Simulation summary

Within HSE06 ΔSCF, a Zr atom (bonded to 7 O at 2.10 to 2.35 Å; 3.8 Å from the defect's centre; 1.3 Å into the orthorhombic Hf0.5Zr0.5O2 from the interface) at an O vacancy with added N (charge +5; 1.4 Å into the amorphous SiO2 from the interface) in a stack of o-Hf0.5Zr0.5O2(100) on a-SiO2 (remark: atoms' shifts narrowly missed their lab check; one small model of the interface; the alloy is an ordered stand-in; includes a wider rearrangement of the stack; atoms move off their sites) is found to have a Zr 3d core-level shift relative to the same atom in the defect-free structure of 1.83 eV. Ir replacing Zr (IrZr) in baddeleyite (ZrO2) (charge -3, atom: Zr with 7 O at 2.09 to 2.29 Å and 1 Ir at 2.68 Å, 2.7 Å from the defect) was studied in HSE06 ΔSCF on r²SCAN geometries (remark: such values missed their lab check, which had only other elements), where its Zr 3d core-level shift (CLS) referenced to the ideal bulk crystal equals -1.28 eV.